First-principles data

According to HSE06 on r2SCAN+rVV10 geometries, La-substituted polar orthorhombic ZrO2 with La on 6.25% of cation sites and 1.56% of the O sites vacant to compensate it (biaxially strained (+2%) (111) film, single Zr30La2O63 SQS, coherent polarization reversal through the tetragonal structure) (remark: the tetragonal structure is distorted) has a calculated Eg (at the transition state) of 4.82 eV.
At the HSE06 on r2SCAN+rVV10 geometries level, the polar Pca2₁ phase of Hf0.5Zr0.5O2 with 3.12 cat.% Sc and 3.12 cat.% P (fully relaxed Hf15Zr15ScPO64 supercell, one special quasi-random structure) (remark: not checked against measurements) shows a calculated Eg (counting any defect levels) of 5.50 eV.
At the HSE06 on r2SCAN+rVV10 geometries level, a bilayer of MoSiGeN4 (N-Si-N-Mo-N-Ge-N from the bottom) on MoSi2N4 in AbBcBbA CbBaBbC stacking (sites lettered from the bottom, anions in capitals, strained to a common lattice) (remark: not checked against measurements) shows a calculated Eg of 2.10 eV.
At the HSE06 on r2SCAN+rVV10 geometries level, layered hexagonal (held flat) GaN with Mg on 6.25% of the cation sites and Mo on 2.08% of the cation sites (stress-free, one quasi-random Ga44Mg3MoN48 cell) (remark: this method missed its lab check) shows a calculated Eg (counting any defect levels) of 1.90 eV.